We ran RPBE//r2SCAN+rVV10 on the reaction Ge2H6(g) → Ge2H5* + H* (dissociative adsorption) at two neighbouring atoms of a step's edge (bare Si and bare Si) on Si(001)-(2×1):H surface with SB steps of the nonrebonded type, bare only at the reaction site (surface supercell of 4.73 nm²) (remark: not checked against measurements) and found that its adsorption energy before reaction (negative if bound) is 0.34 eV and its reaction energy ΔE, separated reactants → product is -1.75 eV.